DFT results

Within optB88-vdW, CaCoRuGe₂ (I4̄m2, #119) is found to have a softest optical mode frequency at q = 0 (negative if unstable) of 120.2 cm^-1.